DFT results

## IrLaSr (space group P21/m), Au-for-Ir substitution (Au(Ir)), 1 in 8
r²SCAN results
average DOS within approximately ±0.4 eV of the Fermi level: 0.609 states/eV per atom